- H2O* → OH* + H* on Mo(321) precovered with 7.2 Br/nm², 1.11 nm² cell: rev-vdW-DF2 (remark: this method missed its lab check on clean surfaces' barriers) barrier height from the adsorbed reactant to the transition state 0.53 eV, reverse activation energy relative to the separately adsorbed products 1.77 eV, transition-state destabilization relative to the clean surface, both energies referenced to the gas (positive = less stable) 0.33 eV
- reaction Al(hfac)* → Al* + hfac* on Al/Cu-terminated θ-CuAl2(101), hfac: hexafluoroacetylacetonate: rev-vdW-DF2 (remark: this method missed its lab check; a much lower path may exist) barrier height from the adsorbed reactant to the transition state 1.30 eV
- the reaction MoO2Br2* → MoOBr2* + O* on Si-terminated Mo3Si(110) precovered with 17.7 Mo per nm², 1.35 nm² cell: r²SCAN+rVV10//rev-vdW-DF2 (remark: the same calculation in rev-vdW-DF2 missed its lab check on clean surfaces' barriers; it may split as it lands; the barrier may be too high, as the path starts above the reactants' lowest state) barrier height from the adsorbed reactant to the transition state 0.47 eV
- *CHCHCCHO → *CHCHCCO + *H over Ir(100): r²SCAN+rVV10//rev-vdW-DF2 (remark: the same calculation in rev-vdW-DF2 missed its lab check) barrier height from the adsorbed reactant to the transition state 0.89 eV
- the reaction Al(acac)(CH3)* → Al(CH3)* + acac* on Al-terminated Ni2Al3(10-11), acac: acetylacetonate: optB88-vdW//rev-vdW-DF2 (remark: the same calculation in rev-vdW-DF2 missed its lab check; the barrier may be too low, as DFT didn't follow the whole path; DFT didn't follow the whole path) barrier height from the adsorbed reactant to the transition state 1.05 eV
- H2O* → OH* + H* on Cp-precovered Rh(111) (1.9 Cp/nm²), 1.57 nm² cell: r²SCAN+rVV10//rev-vdW-DF2 (remark: the same calculation in rev-vdW-DF2 missed its lab check on clean surfaces' barriers; the slab's lower magnetic state isn't used) barrier height from the adsorbed reactant to the transition state 0.72 eV, reverse activation energy relative to the separately adsorbed products 0.99 eV, energy of the activated complex relative to the reactant in the gas phase 0.25 eV
- reaction Hf(N(CH3)2)(NH2)(Cp)* → Hf(N(CH3)2)(Cp)* + NH2* on Hf/N-terminated HfN(100): r²SCAN+rVV10//rev-vdW-DF2 (remark: the same calculation in rev-vdW-DF2 missed its lab check) barrier height from the adsorbed reactant to the transition state 1.13 eV
- reaction Ru(cymene)(tmm)* → Ru(CH2C(CH)CH2)(cymene)* + H* on Ru(0001) precovered with 10.1 H per nm², 1.59 nm² cell, cymene: p-cymene, tmm: trimethylenemethane: rev-vdW-DF2 (remark: this method missed its lab check on clean surfaces' barriers; the search may have missed a lower arrangement of the layer) barrier height from the adsorbed reactant to the transition state 0.31 eV